- Mg3AlHfTi3N8 (R-3m, no. 166): r²SCAN, from the Fermi surface mean plasma frequency 3.07 eV
- BaIn2Bi (Cmcm): r²SCAN+rVV10, from the Fermi surface mean plasma frequency 4.56 eV
- ReIr (Pmma, no. 51): r²SCAN, from the Fermi surface mean plasma frequency 5.99 eV
- Nb6Si5 (Ibam): r²SCAN, from the Fermi surface mean plasma frequency 2.51 eV
- Nb6NiIn (Pm-3): r²SCAN, from the Fermi surface mean plasma frequency 3.56 eV
- CaNbO3 (Pnma, no. 62): r²SCAN+rVV10, from the Fermi surface mean plasma frequency 4.05 eV